Simulation summary

| crystal | method | initial-state C-Cl bond length for the ligand that is lost [angstrom] | total Mayer-Wiberg bond order to the leaving ligand | inverse compliance constant of the breaking bond [N/m] | net Bader charge on the leaving group in the reactant [e] | electronic dissociation energy with fragments kept at their geometries in the reactant [kJ/mol] |
|---|---|---|---|---|---|---|
| the gas-phase reaction CCl → C + Cl | PBE0-D3(BJ) | 1.644 | 1.67 | 416 | -0.16 | 425 |